DFT results

DFT-PBE gives Hf8C5 (R-3m) (remark: doubtful: the average over energy may be far from the value at the Fermi level itself, and can even change the other way) a DOS within ~0.4 eV of EF of 0.400 states/eV per atom.
DFT-PBEsol gives a neutral C interstitial in MgAl3B8 (Pmmm) (48-atom cell) a DOS within ~0.4 eV of EF of 0.107 states/eV per atom.
DFT-r2SCAN gives CsCl-type LaZn (Pm-3m) a DOS within ~0.4 eV of EF of 0.928 states/eV per atom.
WC gives VNiSi (F-43m) (remark: doubtful) a DOS within ~0.4 eV of EF of 0.965 states/eV per atom and a spin polarization around the Fermi energy of 76.12 %.
r2SCAN+rVV10 predicts that HfTiNb4Mn2P4 (Pm) has a DOS within ~0.4 eV of EF of 0.443 states/eV per atom, a spin polarization around the Fermi energy of 4.08 % and a largest single-site spin moment (m_max) of 2.677 μB.
DFT-PBE predicts that Nb2MoN3 (Cmcm) has a DOS within ~0.4 eV of EF of 0.319 states/eV per atom.
DFT (LDA) gives CuPt-ordered Ga2AsSb (R3m) (remark: doubtful) a DOS within ~0.4 eV of EF of 0.062 states/eV per atom.
DFT-PBEsol gives W4GeSi7 (Amm2) a DOS within ~0.4 eV of EF of 0.145 states/eV per atom.
DFT-PBE gives MgCu2O3 (Pmmn) a DOS within ~0.4 eV of EF of 0.375 states/eV per atom, a spin polarization around the Fermi energy of 4.88 % and a largest single-site spin moment (m_max) of 0.082 μB. In experiments on it, the ordered moment is 0.32 μB (for Cu, very low temperature).
DFT-PBE predicts that Ta6AlSiC4 (P-6m2) has a DOS within ~0.4 eV of EF of 0.335 states/eV per atom.
rVV10 predicts that a Cr_Pt center in SnPtSe4 (P-3m1) (1 out of 4) has a DOS within ~0.4 eV of EF of 0.296 states/eV per atom, a spin polarization around the Fermi energy of 15.39 %, a total magnetization of the cell of 2.771 μB and a largest single-site spin moment (m_max) of 2.713 μB.
DFT-PBE predicts that TiWV2Ge8 (C222) has a DOS within ~0.4 eV of EF of 0.564 states/eV per atom and an alloy formation enthalpy from the F222 parent compounds TiVGe4 and WVGe4 of -1.301 meV atom⁻¹.
DFT-PBE predicts that CaCdZn4Ge2 (R-3m) has a DOS within ~0.4 eV of EF of 0.329 states/eV per atom.
optB88-vdW predicts that Mg substituting for Li in LiHg3 (P63/mmc) (under +1.2% of biaxial strain in the (0001) plane, 1 in 6) has a DOS within ~0.4 eV of EF of 0.269 states/eV per atom.
DFT-PBE gives V3Mn3Sn2 (P-6m2) a DOS within ~0.4 eV of EF of 0.877 states/eV per atom, a spin polarization around the Fermi energy of 8.73 % and a largest single-site spin moment (m_max) of 1.494 μB.
DFT-PBEsol gives CdMg4SeTe4 (R-3m) a DOS within ~0.4 eV of EF of 0.129 states/eV per atom.
DFT-r2SCAN gives a Cl_S center (site 2 of 6) in NbMoS3Se (P3m1) (x_Cl = 16.7%) a DOS within ~0.4 eV of EF of 0.553 states/eV per atom.
DFT-r2SCAN predicts that Pb2TiRuO6 (I4/m) has a DOS within ~0.4 eV of EF of 0.227 states/eV per atom, a spin polarization around the Fermi energy of -96.92 % and a largest single-site spin moment (m_max) of 1.109 μB.
PW91 gives Co3Fe2Pt (Pmm2) a DOS within ~0.4 eV of EF of 1.034 states/eV per atom, a spin polarization around the Fermi energy of -54.50 % and a largest single-site spin moment (m_max) of 2.708 μB.
LAK predicts that NbMoS4 (Pmmn) (remark: doubtful) has a DOS within ~0.4 eV of EF of 0.407 states/eV per atom.
DFT-PBEsol predicts that Pb4C3Ge (P-4m2) (remark: doubtful: the average over energy may be far from the value at the Fermi level itself, and can even change the other way) has a DOS within ~0.4 eV of EF of 0.227 states/eV per atom.
WC predicts that a V_Cu^0 center in CuGaS2 (P3m1) (36-atom simulation cell, -4.5% equibiaxial strain parallel to (0001)) (remark: doubtful: the average over energy may be far from the value at the Fermi level itself, and can even change the other way) has a DOS within ~0.4 eV of EF of 0.137 states/eV per atom.
PBE+D3(BJ) predicts that a V_O^0 center (next to 3 Nb) in NbWO4 (P-6m2) (24-atom host supercell) (remark: doubtful) has a DOS within ~0.4 eV of EF of 0.332 states/eV per atom.
DFT-r2SCAN gives Ga substituting for Si (next to 2 Si and 4 Ti) in HfTi3Si8 (C2) (1 in 24) a DOS within ~0.4 eV of EF of 0.247 states/eV per atom.